With PBE, we obtain for neutral manganese on the zirconium site (Mn_{Zr}) (13-fold site) in Zr6MnTe2 (P31m, No. 157) (27 atoms per supercell) a mean outward shift of the defect site's first shell of neighbours of -0.032 Å and a largest shift of a host atom of 0.136 Å.
Calculations on the (100) Co2AgCu4 surface (C2/m, No. 12) (d_slab = 5.3 Å) with PBE yield a density of states within about 0.2 eV of the Fermi level of 0.735 states/eV per atom, a spin polarisation near the Fermi level of -51.04 % and a largest spin moment on one atom of 1.810 μB.